Calculated properties

Crystal; Symmetry; Case; Functional; Result
(SF6)7(TeF6); Im-3m; -; rev-vdW-DF2; heat of formation -1.81 eV per atom
hexagonal ScZrN2; P63/mmc; (10-10) slab; r2SCAN meta-GGA; surface energy 1.78 J m⁻²
trigonal NaGeSbTe3; P3m1; -; r2SCAN meta-GGA; heat of formation -0.36 eV per atom
As4Se3; Pnma; -; r2SCAN+rVV10; heat of formation -0.08 eV per atom